Simulation summary

Task: estimate the SCAN+rVV10 result for a neutral carbon antisite on the silicon site (site 6 of 10) in monoclinic ordered Ge0.5Si6.5C [Cm, No. 8] (32-atom cell, from the pure elements) (remark: doubtful: it includes the strain energy of another functional's geometry).
Answer: formation energy E_f 1.2 eV

Task: estimate the DFT-PBEsol result for a neutral Te vacancy (next to 1 Mg, 2 Pb and 3 Sn) in MgPbSn2Te4 [P2/m] (32-atom cell, from the pure elements).
Answer: formation energy E_f 2.1 eV

Q: What does r2SCAN+D3(BJ)-ATM give for a neutral germanium antisite on the hafnium site (site 2 of 2) in monoclinic Hf2TiGeO8 [P2, No. 3] (36-atom cell, from the pure elements) (remark: doubtful: it includes the strain energy of another functional's geometry)?
A: The formation energy E_f is 6.4 eV.

Task: estimate the SevenNet-l3i5 (machine-learned potential) result for a neutral missing gold atom (site 4 of 5) in tetragonal Au14AgAl [P4/mmm, No. 123] (32-atom cell, from the pure elements).
Answer: formation energy E_f 0.3 eV

Task: estimate the SOGGA result for a neutral molybdenum antisite on the tantalum site in hexagonal TaNbMo4P6 [P-6m2, No. 187] (48-atom cell, from the pure elements) (remark: doubtful: it includes the strain energy of another functional's geometry).
Answer: formation energy E_f 0.5 eV

Q: What does PET-MAD-S 1.6 (machine-learned potential) give for a neutral missing nitrogen atom (site 2 of 6) in triclinic Hf3Zr4CN6 [P1, No. 1] (28-atom cell, from the pure elements)?
A: The formation energy E_f is 3.4 eV.

Q: What does SevenNet-l3i5 (machine-learned potential) give for a neutral gold antisite on the copper site in orthorhombic MnAu5Cu2 [Pbam, No. 55] (32-atom cell, from the pure elements)?
A: The formation energy E_f is 0.0 eV.

Task: estimate the r2SCAN+rVV10 result for a neutral missing selenium atom (site 1 of 2) in orthorhombic ordered CdS0.5Se0.5 [I2_12_12_1, No. 24] (32-atom cell, from the pure elements) (remark: doubtful: it includes the strain energy of another functional's geometry).
Answer: formation energy E_f 3.1 eV

Task: estimate the DFT-PBEsol result for a neutral missing nitrogen atom (next to 4 Ge) in rhombohedral HfGe5N8 [R-3m, No. 166] (28-atom cell, from the pure elements).
Answer: formation energy E_f 2.5 eV

Task: estimate the DFT (LDA) result for a neutral phosphorus antisite on the sulfur site in rhombohedral CaPS3 [R-3, No. 148] (40-atom cell, from the pure elements) (remark: doubtful: it includes the strain energy of another functional's geometry).
Answer: formation energy E_f 2.7 eV

Task: estimate the DFT (LDA) result for a neutral mercury antisite on the sulfur site (site 5 of 6) in trigonal Cd4HgZnS6 [P3m1, No. 156] (36-atom cell, from the pure elements) (remark: doubtful: it includes the strain energy of another functional's geometry).
Answer: formation energy E_f 3.5 eV

Q: What does DFT-r2SCAN give for a neutral missing arsenic atom (site 1 of 3) in orthorhombic GaAl5P3As3 [Pmm2, No. 25] (24-atom cell, from the pure elements) (remark: doubtful: it includes the strain energy of another functional's geometry)?
A: The formation energy E_f is 4.4 eV.